Q: What does GGA-PBE give for an isolated sheet of TiNbS4 (on the lattice of CoNbS4)?
A: The average DOS within approximately ±0.2 eV of the Fermi level is 0.685 states/eV per atom, the DOS spin polarization near EF is 15.96 % and the largest local spin magnetic moment μ_spin is 0.154 Bohr magnetons.

Q: What does HSE06 hybrid DFT give for Al2PSb (#160) (+1.6% biaxial strain in the (0001) plane, other dimensions held)?
A: The calculated direct band gap is 1.010 eV.

Q: What does PET-OMat-S (machine-learned potential) give for Zn3SSeTe (#44)?
A: The V/N is 24 Å³/atom.

Task: estimate the GGA-PBE result for GeSc2Se2Te2 (#44) (-1.2% uniaxial strain along [001]).
Answer: directional harmonic mean hole mass ⟨1/mh*⟩⁻¹ 0.275 mₑ, elastic strain energy 1.141 meV atom⁻¹ and σ (uniaxial, tension positive) -1.190 GPa

Q: What does rigid-ion Morse (force field) give for Mn2ZrTiO6 (#146)?
A: The lowest q = 0 optical phonon frequency ν_opt (minus sign if imaginary) is 162.9 cm^-1.

Task: estimate the PBE+D3(BJ) result for In5GaTe2Se4 (P3m1) (+3.6% biaxial strain in the (0001) plane).
Answer: lattice parameter along the a axis 4.241 Å, c lattice constant 24.27 Å, ρ_calc 5.336 g/cc, nearest-neighbor distance averaged over all atoms 2.727 Å, shortest center-to-vertex distance in the Ga coordination polyhedron 2.629 Å and largest Ga–ligand distance in the first coordination shell 2.648 Å

Task: estimate the GGA-PBEsol result for SrAlGe (#187) (on the lattice of BaAlGe).
Answer: average DOS within approximately ±0.2 eV of the Fermi level 0.463 states/eV per atom and mean carrier speed at the Fermi energy 5.791 10⁵ m/s

Q: What does PET-OMat-S (machine-learned potential) give for CsTlSn2Cl6 (#123)?
A: The enthalpy of formation is -1.4 eV per atom.

Q: What does SCAN give for SnGeO2 (#36)?
A: The effective mass of electrons is 0.44 mₑ.

Q: What does rev-vdW-DF2 give for W2Se3Te (P3m1)?
A: The V/N is 22 Å³/atom.

Task: estimate the rev-vdW-DF2 result for NbWMo2S8 (#25).
Answer: enthalpy of formation -1.1 eV per atom

Task: estimate the PET-OMat-S (machine-learned potential) result for Na2TaNbN4 (#12).
Answer: enthalpy of formation -0.9 eV per atom